Task: estimate the r2SCAN meta-GGA result for Ni2CoSr (R-3m).
Answer: N(EF) 0.99 per eV per atom

Task: estimate the r2SCAN meta-GGA result for ScNb2Pd9 (P4/mmm).
Answer: N(EF) 0.64 per eV per atom

Q: What does r2SCAN meta-GGA give for Y4TaN5 (I4)?
A: The N(EF) is 0.22 per eV per atom.

Q: What does r2SCAN meta-GGA give for CaYRh4Ge4 (P4/mmm)?
A: The N(EF) is 0.40 per eV per atom.

Task: estimate the r2SCAN meta-GGA result for YMgIr4 (F-43m).
Answer: N(EF) 0.88 per eV per atom

Task: estimate the r2SCAN meta-GGA result for Al3Zr3C (Fd-3m).
Answer: N(EF) 0.76 per eV per atom

Q: What does r2SCAN meta-GGA give for CeRhSn2 (Cmcm)?
A: The N(EF) is 0.50 per eV per atom.

Q: What does r2SCAN meta-GGA give for Cu4Tb3Si4 (Immm)?
A: The N(EF) is 0.20 per eV per atom.

Task: estimate the r2SCAN+rVV10 result for V2EuO2F8 (P-1).
Answer: N(EF) 0.67 per eV per atom

Q: What does r2SCAN meta-GGA give for V2Fe2Co2GaAl (P-4m2)?
A: The N(EF) is 0.35 per eV per atom.

Task: estimate the r2SCAN meta-GGA result for Co5Mn (Cmmm).
Answer: N(EF) 0.67 per eV per atom

Task: estimate the r2SCAN meta-GGA result for Ga2ZnMgSc2 (P-6m2).
Answer: N(EF) 0.63 per eV per atom

Task: estimate the r2SCAN meta-GGA result for Ti6RhGe2 (P-62m).
Answer: N(EF) 0.58 per eV per atom

Q: What does r2SCAN meta-GGA give for Zn9Pd2La3 (Immm)?
A: The N(EF) is 0.46 per eV per atom.

Task: estimate the r2SCAN meta-GGA result for InZn3Ni2 (P6/mmm).
Answer: N(EF) 0.45 per eV per atom

Task: estimate the r2SCAN meta-GGA result for GaZn2Ag6 (C2/c).
Answer: N(EF) 0.26 per eV per atom

Q: What does r2SCAN meta-GGA give for Ga6NiSr (P4/mmm)?
A: The N(EF) is 0.25 per eV per atom.

Task: estimate the r2SCAN meta-GGA result for Sc3Hf3TiN8 (R-3m).
Answer: N(EF) 0.11 per eV per atom

Task: estimate the r2SCAN meta-GGA result for CaAu2Sn (Fm-3m).
Answer: N(EF) 0.34 per eV per atom

Q: What does r2SCAN+rVV10 give for Au2ScRbSb2 (P-3m1)?
A: The N(EF) is 0.25 per eV per atom.

Task: estimate the r2SCAN meta-GGA result for Al3Ni12W (P4/mmm).
Answer: N(EF) 0.35 per eV per atom

Task: estimate the r2SCAN meta-GGA result for Fe2La2Si2B (C2/m).
Answer: N(EF) 0.37 per eV per atom

Q: What does r2SCAN meta-GGA give for Pt3BiO6 (Cmmm)?
A: The N(EF) is 0.25 per eV per atom.

Task: estimate the r2SCAN meta-GGA result for SnRh2Ca2 (P4/mbm).
Answer: N(EF) 0.67 per eV per atom

Q: What does r2SCAN meta-GGA give for Ca2RhIr3Ge4 (P-4m2)?
A: The N(EF) is 0.41 per eV per atom.

Q: What does r2SCAN meta-GGA give for Y2In (Pnma)?
A: The N(EF) is 0.73 per eV per atom.

Task: estimate the r2SCAN meta-GGA result for ScYSeS (R3m).
Answer: N(EF) 0.14 per eV per atom

Q: What does r2SCAN meta-GGA give for In4Co2Zr5 (Pbam)?
A: The N(EF) is 0.31 per eV per atom.

Task: estimate the r2SCAN meta-GGA result for Zn6CuNi5 (Cmmm).
Answer: N(EF) 0.47 per eV per atom

Task: estimate the r2SCAN meta-GGA result for Mo4V5Ti (P4/mmm).
Answer: N(EF) 0.89 per eV per atom

Q: What does r2SCAN meta-GGA give for AlAu3Sr3 (C2/m)?
A: The N(EF) is 0.61 per eV per atom.

Q: What does r2SCAN+U give for Mn4LaSr3O12 (Pmm2)?
A: The N(EF) is 0.099 per eV per atom.